Computed values

α-quartz SiO₂ (space group P3₁21, no. 152) was studied in derived from diffusion Monte Carlo on cohesion (with LDA's fixed nodes) and from the RPA on formation and cohesion (on r2SCAN's orbitals), where its RPA underbinding in the cohesive energy equals 0.32 eV atom⁻¹.